Relaxed structures from a DFT study of Ga on B's site at the perfect screw dislocation in BN (F-43m)

They can include metastable forms and reference structures, such as a clean host or a free molecule. Learned potentials proposed many of the starting structures, and made any amorphous part.

The defect in the dipole's cell (B287GaN288, charge -2), relaxed in r2SCAN:
576
Lattice="13.5706 -12.5353 1.2763 13.1723 12.5353 -1.2763 0 0 10.2107" pbc="T T T"
N 7.887 5.998 -0.608
B 9.38 6.506 -0.48
N 9.386 8.044 -0.457
N 10.88 3.886 -0.352
N 16.784 6.032 -0.352
B 18.264 6.562 -0.425
N 15.314 3.929 -0.269
B 12.358 4.418 -0.309
B 16.789 4.465 -0.32
N 12.352 5.979 -0.333
B 13.826 6.517 -0.308
N 13.822 8.079 -0.284
B 10.861 8.572 -0.338
B 15.288 8.62 -0.278
N 13.866 1.821 -0.153
B 15.326 2.36 -0.184
N 10.869 10.114 -0.248
N 15.273 10.187 -0.201
B 12.312 10.669 -0.169
N 12.465 -0.29 0.031
B 9.504 0.2 0.01
B 25.098 0.205 0.016
B 2.743 0.286 0.02
B 13.908 0.251 -0.016
B 16.903 -1.811 0.185
N 8.15 -0.378 0.246
B 7.048 0.396 0.241
N 2.712 1.854 0.164
B 4.16 2.404 0.247
N 11.042 -2.394 0.252
N 4.161 3.958 0.336
N 19.939 -2.327 0.435
N 9.572 -4.469 0.458
B 19.95 -3.874 0.496
B 8.082 -1.851 0.482
N 7.13 1.871 0.503
B 22.013 2.336 0.52
N 22.016 3.922 0.522
B 5.638 4.486 0.453
B 20.43 0.424 0.629
B 7.134 6.548 0.596
B 6.573 -3.888 0.77
N 6.571 -2.324 0.816
B 21.473 -1.808 0.765
N 20.502 1.955 0.818
B 8.649 2.338 0.791
N 8.642 3.897 0.762
B 19.01 4.489 0.832
N 10.128 5.968 0.845
N 19.007 6.049 0.81
N 5.087 -4.409 0.868
N 17.526 3.958 0.947
B 10.132 4.414 0.865
B 11.608 6.497 0.921
B 16.044 6.542 0.946
N 11.61 8.048 0.949
B 17.526 2.385 1.035
N 13.103 3.903 1.001
B 14.575 4.44 0.997
N 14.569 6.005 0.969
N 16.037 8.109 0.967
B 13.075 8.592 1.004
B 3.554 -1.805 1.082
N 21.549 -0.386 1.064
N 11.657 1.798 1.081
N 16.063 1.848 1.118
B 13.119 2.337 1.082
N 13.069 10.153 1.083
B 14.517 10.701 1.119
N 25.868 -0.301 1.248
N 3.503 -0.231 1.25
N 10.286 -0.315 1.343
N 14.652 -0.266 1.303
N 19.031 -0.21 1.264
B 0.553 0.25 1.292
B 11.714 0.226 1.266
B 22.853 0.172 1.302
B 4.923 0.329 1.329
B 16.098 0.276 1.255
B 14.699 -1.832 1.43
N 11.893 -10.744 1.491
B 13.326 -10.201 1.479
B 13.26 -3.936 1.548
N 13.242 -2.374 1.468
N 17.677 -2.328 1.535
B 10.295 -1.874 1.527
B 19.149 -1.747 1.527
N 4.909 1.885 1.521
N 13.304 -8.629 1.555
B 14.767 -8.089 1.558
N 14.762 -6.526 1.584
B 11.796 -6.032 1.633
B 16.236 -5.986 1.606
N 11.792 -4.47 1.604
N 16.226 -4.428 1.582
B 17.708 -3.886 1.619
N 22.797 1.793 1.646
B 10.321 -8.118 1.693
N 10.32 -6.55 1.712
N 8.833 -2.409 1.704
B 6.367 2.419 1.704
N 19.213 -6.503 1.751
B 8.825 -3.94 1.778
N 6.389 3.952 1.779
N 20.708 -4.44 1.864
B 7.886 4.447 1.948
B 21.254 4.447 1.883
N 7.888 5.997 1.945
B 7.326 -5.981 1.959
N 7.326 -4.424 1.966
B 22.209 -3.943 2.047
N 22.231 -2.428 2.123
B 19.772 2.405 2.113
N 19.755 3.967 2.067
B 9.381 6.503 2.073
B 18.266 6.56 2.127
N 9.387 8.043 2.096
B 4.338 -3.893 2.203
B 5.787 -1.787 2.249
N 9.426 1.782 2.228
N 10.88 3.886 2.201
B 12.357 4.418 2.244
B 16.792 4.465 2.23
N 12.352 5.978 2.22
N 16.785 6.032 2.202
B 13.826 6.517 2.245
B 10.862 8.571 2.211
N 4.321 -2.321 2.28
B 23.68 -1.89 2.3
N 18.281 1.879 2.309
B 10.895 2.318 2.281
N 15.317 3.93 2.285
N 13.822 8.079 2.269
B 15.289 8.62 2.276
N 10.869 10.119 2.296
N 13.868 1.821 2.401
B 15.33 2.361 2.367
N 15.274 10.187 2.353
B 12.315 10.669 2.379
N 1.314 -0.265 2.526
N 23.689 -0.33 2.496
N 5.698 -0.198 2.53
B 13.911 0.252 2.538
B 18.31 0.317 2.465
N 12.467 -0.29 2.585
N 16.857 -0.237 2.574
B 9.504 0.199 2.563
B 25.101 0.214 2.561
B 2.747 0.286 2.573
N 14.09 -10.713 2.709
B 15.534 -10.166 2.741
N 15.456 -2.348 2.748
B 12.497 -1.856 2.722
B 16.923 -1.801 2.735
N 2.717 1.854 2.716
B 11.093 -10.224 2.836
N 15.52 -8.602 2.823
N 14.008 -4.45 2.835
B 15.48 -3.91 2.825
N 11.042 -2.396 2.806
N 8.15 -0.378 2.799
B 7.048 0.395 2.794
B 4.162 2.404 2.8
N 11.081 -8.644 2.909
B 12.55 -8.115 2.863
B 16.985 -8.059 2.876
N 12.544 -6.548 2.887
N 16.983 -6.503 2.905
B 14.016 -6.013 2.861
B 11.047 -3.953 2.893
N 4.162 3.958 2.889
B 9.57 -6.028 3.035
B 18.465 -5.97 2.978
N 9.572 -4.476 3.01
N 18.46 -4.415 2.956
N 19.957 -2.338 3.006
B 8.082 -1.851 3.035
B 22.033 2.321 3.012
B 5.639 4.485 3.006
B 19.954 -3.884 3.051
N 7.13 1.871 3.056
N 22.014 3.902 3.07
N 8.081 -6.524 3.166
B 7.134 6.544 3.15
B 6.574 -3.891 3.322
B 21.462 -1.855 3.322
N 20.51 1.867 3.34
B 8.649 2.338 3.343
N 8.642 3.897 3.315
N 5.087 -4.41 3.423
N 6.571 -2.325 3.37
B 10.132 4.414 3.418
B 19.017 4.473 3.379
N 10.127 5.968 3.397
N 19.012 6.036 3.359
N 17.534 3.952 3.496
B 14.575 4.441 3.548
N 14.569 6.006 3.521
B 11.608 6.497 3.474
B 16.043 6.542 3.497
N 11.609 8.051 3.501
N 16.036 8.109 3.52
B 3.555 -1.805 3.635
N 21.535 -0.387 3.568
B 20.428 0.386 3.553
N 11.656 1.798 3.632
B 13.118 2.337 3.634
B 17.546 2.387 3.578
N 13.102 3.903 3.553
B 13.075 8.593 3.556
N 13.067 10.154 3.633
N 16.078 1.848 3.665
B 14.516 10.702 3.671
N 25.87 -0.299 3.792
N 3.503 -0.231 3.803
N 19.075 -0.212 3.837
B 11.713 0.225 3.819
B 22.89 0.175 3.801
B 0.558 0.25 3.84
B 16.117 0.28 3.804
N 10.285 -0.316 3.896
N 14.664 -0.264 3.853
B 4.924 0.329 3.883
N 11.878 -10.74 4.025
B 13.328 -10.198 4.022
N 13.246 -2.373 4.02
B 14.707 -1.83 3.981
N 13.307 -8.628 4.105
B 14.771 -8.088 4.11
N 14.764 -6.525 4.137
N 16.229 -4.426 4.135
B 13.262 -3.936 4.1
N 17.69 -2.326 4.091
B 10.294 -1.876 4.079
B 19.17 -1.786 4.114
N 22.817 1.775 4.123
N 4.909 1.885 4.074
B 10.325 -8.124 4.242
B 11.797 -6.034 4.185
B 16.238 -5.985 4.159
N 11.792 -4.472 4.157
B 17.711 -3.889 4.172
N 10.32 -6.558 4.263
N 19.213 -6.504 4.304
B 8.825 -3.946 4.329
N 8.833 -2.412 4.256
B 6.366 2.418 4.257
N 6.389 3.951 4.332
N 20.708 -4.446 4.419
B 21.26 4.433 4.436
B 7.329 -5.997 4.507
N 7.328 -4.434 4.514
B 7.886 4.446 4.502
N 7.888 5.995 4.498
B 22.208 -3.95 4.601
N 19.764 3.945 4.616
B 9.381 6.503 4.625
N 9.385 8.043 4.648
N 22.223 -2.428 4.67
B 19.757 2.397 4.692
B 18.266 6.555 4.677
B 4.338 -3.894 4.754
N 4.32 -2.321 4.833
B 23.685 -1.896 4.843
B 5.787 -1.787 4.8
N 9.425 1.782 4.78
B 10.895 2.318 4.833
N 10.879 3.886 4.753
N 15.316 3.929 4.834
B 12.357 4.419 4.796
B 16.791 4.463 4.781
N 12.352 5.979 4.772
N 16.785 6.029 4.752
B 13.826 6.517 4.797
N 13.821 8.08 4.821
B 10.861 8.574 4.764
B 15.288 8.62 4.828
N 10.865 10.12 4.847
N 13.867 1.821 4.949
N 18.284 1.872 4.865
B 15.329 2.36 4.915
N 15.272 10.188 4.905
B 12.311 10.671 4.932
N 23.69 -0.349 5.015
B 18.311 0.312 5.05
N 1.312 -0.264 5.078
N 12.467 -0.29 5.135
N 5.697 -0.198 5.083
N 16.868 -0.239 5.126
B 9.504 0.199 5.115
B 25.11 0.209 5.102
B 2.745 0.286 5.126
B 13.912 0.251 5.087
N 14.094 -10.713 5.252
B 15.537 -10.166 5.29
N 15.459 -2.348 5.299
B 12.497 -1.856 5.273
B 16.927 -1.806 5.292
B 7.047 0.395 5.347
N 2.714 1.854 5.27
B 11.113 -10.226 5.362
N 15.521 -8.602 5.375
B 12.553 -8.116 5.414
B 16.986 -8.059 5.429
N 12.544 -6.549 5.439
B 14.016 -6.013 5.413
N 14.008 -4.45 5.387
B 11.047 -3.955 5.445
B 15.481 -3.911 5.378
N 11.042 -2.397 5.357
N 8.15 -0.379 5.351
B 4.16 2.404 5.353
N 4.161 3.957 5.442
N 11.085 -8.649 5.456
N 16.983 -6.504 5.458
B 18.465 -5.972 5.532
N 18.459 -4.419 5.51
B 22.073 2.295 5.505
B 9.571 -6.034 5.587
N 9.571 -4.48 5.561
B 19.953 -3.893 5.608
N 19.949 -2.342 5.559
B 8.081 -1.853 5.586
N 7.13 1.871 5.609
N 22.027 3.884 5.618
B 5.638 4.484 5.559
N 8.082 -6.535 5.715
B 7.133 6.543 5.704
B 6.573 -3.891 5.87
N 6.57 -2.326 5.919
B 21.468 -1.865 5.889
N 20.525 1.846 5.906
B 8.649 2.338 5.896
N 8.641 3.897 5.868
B 19.009 4.468 5.937
N 10.127 5.968 5.95
N 19.009 6.033 5.906
N 5.088 -4.413 5.973
N 17.526 3.95 6.046
B 10.132 4.414 5.97
B 11.607 6.498 6.026
B 16.043 6.541 6.049
N 21.542 -0.401 6.116
B 17.519 2.383 6.134
N 13.102 3.903 6.105
B 14.575 4.44 6.1
N 14.569 6.005 6.073
N 11.608 8.052 6.053
N 16.036 8.108 6.071
B 13.073 8.594 6.108
B 3.554 -1.805 6.187
B 20.433 0.37 6.167
N 11.657 1.798 6.184
N 16.061 1.846 6.209
B 13.119 2.337 6.185
N 13.066 10.155 6.186
B 14.514 10.703 6.224
N 25.864 -0.3 6.342
B 22.922 0.142 6.323
N 10.285 -0.316 6.447
N 14.657 -0.266 6.399
N 3.502 -0.231 6.356
N 19.072 -0.217 6.402
B 11.713 0.225 6.37
B 0.551 0.251 6.394
B 4.923 0.329 6.435
B 16.107 0.275 6.357
B 14.702 -1.833 6.532
N 22.935 1.684 6.514
N 11.907 -10.744 6.551
B 13.339 -10.2 6.564
N 13.243 -2.374 6.571
N 17.683 -2.33 6.645
B 10.294 -1.875 6.63
N 4.908 1.885 6.627
N 13.308 -8.629 6.656
B 14.769 -8.089 6.663
N 14.763 -6.526 6.689
B 11.796 -6.035 6.738
B 16.236 -5.987 6.712
N 11.791 -4.473 6.709
N 16.227 -4.429 6.687
B 13.261 -3.937 6.652
B 17.708 -3.892 6.727
B 19.169 -1.795 6.684
B 10.329 -8.129 6.796
N 10.319 -6.56 6.816
N 8.833 -2.411 6.807
B 6.366 2.418 6.81
N 19.212 -6.505 6.857
B 8.825 -3.944 6.879
N 6.388 3.951 6.885
N 20.705 -4.446 6.971
B 21.239 4.483 7.002
B 7.323 -5.985 7.053
N 7.325 -4.429 7.061
B 7.886 4.447 7.055
N 7.887 5.997 7.051
B 22.208 -3.948 7.156
N 22.22 -2.432 7.218
N 19.743 3.951 7.176
B 9.38 6.505 7.178
B 18.264 6.559 7.229
N 9.385 8.044 7.199
B 4.338 -3.894 7.305
N 9.426 1.782 7.333
B 19.658 2.385 7.311
N 10.88 3.886 7.306
B 12.357 4.419 7.349
B 16.788 4.463 7.336
N 12.352 5.979 7.324
N 16.785 6.03 7.304
B 13.826 6.517 7.349
B 10.86 8.575 7.317
N 4.32 -2.321 7.385
B 23.679 -1.886 7.407
B 5.786 -1.788 7.352
N 18.221 1.866 7.405
B 10.895 2.318 7.386
N 15.315 3.928 7.387
N 13.821 8.08 7.374
B 15.288 8.62 7.38
N 10.867 10.118 7.402
N 13.866 1.82 7.502
B 15.326 2.359 7.469
N 15.272 10.188 7.457
B 12.31 10.671 7.486
N 1.309 -0.264 7.63
N 23.684 -0.348 7.58
N 5.697 -0.198 7.635
B 13.909 0.25 7.639
B 18.292 0.276 7.625
N 12.465 -0.29 7.686
N 16.836 -0.247 7.67
B 9.504 0.199 7.667
B 25.089 0.207 7.669
B 2.743 0.286 7.679
N 14.084 -10.715 7.809
B 15.53 -10.168 7.846
N 15.447 -2.354 7.85
B 12.496 -1.856 7.825
B 16.908 -1.814 7.843
N 2.712 1.854 7.823
B 11.148 -10.247 7.884
N 15.517 -8.603 7.929
N 14.005 -4.453 7.939
B 15.474 -3.916 7.931
N 11.041 -2.396 7.909
N 8.15 -0.379 7.903
B 7.047 0.395 7.899
B 4.159 2.404 7.906
N 11.079 -8.655 8.009
B 12.547 -8.119 7.97
B 16.983 -8.061 7.982
N 12.543 -6.55 7.992
N 16.981 -6.506 8.01
B 14.014 -6.016 7.966
B 11.047 -3.951 7.997
Ga 21.953 2.211 7.998
N 4.16 3.957 7.994
B 9.571 -6.023 8.137
B 18.463 -5.973 8.085
N 9.571 -4.473 8.112
N 18.455 -4.421 8.062
N 19.933 -2.337 8.096
B 8.081 -1.852 8.139
B 5.638 4.485 8.112
B 19.95 -3.886 8.158
N 7.13 1.871 8.162
N 22 4.068 8.197
N 8.07 -6.504 8.254
B 7.132 6.548 8.256
B 6.573 -3.89 8.424
B 21.46 -1.812 8.418
B 8.649 2.338 8.449
N 8.641 3.897 8.421
N 5.087 -4.411 8.523
N 6.571 -2.326 8.472
B 10.132 4.415 8.523
B 19.002 4.488 8.495
N 10.127 5.969 8.502
N 19.006 6.046 8.46
N 21.523 -0.373 8.647
N 20.263 1.835 8.556
N 17.522 3.954 8.603
N 14.569 6.005 8.626
B 11.607 6.498 8.579
B 16.043 6.542 8.603
N 11.608 8.051 8.606
N 16.037 8.109 8.624
B 3.553 -1.805 8.739
N 11.657 1.798 8.738
B 13.118 2.336 8.739
B 17.516 2.382 8.702
N 13.103 3.903 8.658
B 14.575 4.44 8.654
B 13.073 8.594 8.661
N 13.066 10.155 8.74
N 16.059 1.845 8.77
B 14.514 10.702 8.777
N 18.952 -0.277 8.931
N 25.864 -0.3 8.9
N 3.501 -0.231 8.908
B 11.713 0.226 8.923
B 0.548 0.25 8.948
B 16.096 0.272 8.911
N 10.285 -0.315 9
N 14.65 -0.267 8.953
B 22.849 0.148 9.004
B 4.922 0.329 8.987
N 11.868 -10.753 9.125
B 13.315 -10.204 9.132
N 13.242 -2.374 9.124
B 14.697 -1.834 9.086
B 20.334 0.335 9.136
N 13.299 -8.633 9.212
B 14.764 -8.092 9.216
N 14.759 -6.53 9.242
N 16.219 -4.436 9.24
B 13.26 -3.935 9.205
N 17.656 -2.351 9.195
B 10.295 -1.874 9.183
B 19.118 -1.793 9.204
N 4.908 1.885 9.179
B 11.799 -6.024 9.291
B 16.232 -5.99 9.265
N 11.795 -4.466 9.262
B 17.696 -3.899 9.279
B 10.317 -8.092 9.363
N 10.332 -6.533 9.368
N 19.212 -6.504 9.41
B 8.825 -3.941 9.434
N 8.833 -2.41 9.36
N 22.871 1.715 9.43
B 6.366 2.419 9.362
N 6.388 3.952 9.437
N 20.704 -4.44 9.521
B 21.249 4.479 9.549
B 7.322 -5.98 9.616
N 7.326 -4.426 9.618
B 7.886 4.448 9.607
B 22.206 -3.939 9.705
N 19.738 3.993 9.727
N 22.226 -2.43 9.773
B 19.705 2.435 9.822
B 4.338 -3.893 9.859
N 4.32 -2.321 9.937
B 5.787 -1.787 9.905
N 9.426 1.782 9.886
B 10.896 2.319 9.939
B 23.682 -1.895 9.964
N 18.236 1.876 9.99
N 23.706 -0.368 10.161
N 1.309 -0.264 10.184
N 5.698 -0.198 10.187
N 16.817 -0.246 10.234
B 18.268 0.279 10.164
N 14.081 -10.715 10.364
B 15.528 -10.167 10.398
N 15.444 -2.355 10.405
B 12.496 -1.855 10.379
B 11.089 -10.24 10.529
N 15.516 -8.603 10.481
B 12.544 -8.119 10.523
B 16.983 -8.06 10.535
N 12.543 -6.549 10.546
B 14.013 -6.015 10.519
N 14.004 -4.453 10.493
B 15.473 -3.915 10.484
N 11.072 -8.645 10.572
N 16.981 -6.505 10.563
B 18.464 -5.97 10.637
N 18.456 -4.417 10.614
B 11.048 -3.949 10.551
B 9.57 -6.016 10.696
N 8.072 -6.498 10.836
